Formula; Symmetry; Case; Functional; Result
Hf1 O6 Pb2 Sn1; P4/mmm, no. 123; -; DFT-PBEsol; lowest optical phonon frequency at Γ (imaginary shown as negative) -113.1 1/cm
BaSrO2; R-3m; -1.5% biaxial strain in the (0001) plane; PBEsol+D3(BJ); "lowest optical phonon frequency at Γ (imaginary shown as negative) 79.95 1/cm; relative permittivity εr (electronic contribution, averaged over directions) 4.172"
Al2 Ga1 In3 N6; P3m1, no. 156; -; PET-OMat-S (machine-learned potential); lowest optical phonon frequency at Γ (imaginary shown as negative) 56.49 1/cm
B4 ZnO; -; +2% uniaxial strain along [1-100]; PW91; lowest optical phonon frequency at Γ (imaginary shown as negative) 94.57 1/cm
hcp Rh; P63/mmc, no. 194; -; revPBE; lowest optical phonon frequency at Γ (imaginary shown as negative) 144.5 1/cm
K1 Li1 O6 Ta2; R3, no. 146; -; SevenNet-0+D3(BJ) (machine-learned potential); lowest optical phonon frequency at Γ (imaginary shown as negative) 69.17 1/cm
I1 P1 W1; -; atomically thin sheet; DFT-PBEsol; lowest optical phonon frequency at Γ (imaginary shown as negative) 93.96 1/cm
Bi4 Pt1; P4/nbm, no. 125; -; DFT-PBE; lowest optical phonon frequency at Γ (imaginary shown as negative) 40.82 1/cm
Hf1 O4 Sn1; Cmmm, no. 65; +3% biaxial strain in the (001) plane, other dimensions held; DFT-PBE; "lowest optical phonon frequency at Γ (imaginary shown as negative) 114.3 1/cm; relative permittivity εr (electronic contribution, averaged over directions) 4.675"
ScSbSe2Te; -; sheet; DFT (LDA); lowest optical phonon frequency at Γ (imaginary shown as negative) 53.88 1/cm
YAgTe2; P-421m; -2% uniaxial strain along [110]; DFT-PBEsol; lowest optical phonon frequency at Γ (imaginary shown as negative) 45.20 1/cm
2H-WSe2; -; -1% biaxial strain in the (0001) plane; rev-vdW-DF2; lowest optical phonon frequency at Γ (imaginary shown as negative) 15.01 1/cm
hexagonal close-packed Ti; -; +0.5% uniaxial strain along [1-100]; DFT (r2SCAN); lowest optical phonon frequency at Γ (imaginary shown as negative) 149.1 1/cm
Cd1 Hg2 Te3; Cm, no. 8; -; Stillinger-Weber (force field); lowest optical phonon frequency at Γ (imaginary shown as negative) 42.21 1/cm
alpha-GeTe; -; -; DFT-PBE; lowest optical phonon frequency at Γ (imaginary shown as negative) 88.60 1/cm
MoNi; P4/mmm; -; DFT-PBEsol; lowest optical phonon frequency at Γ (imaginary shown as negative) 184.4 1/cm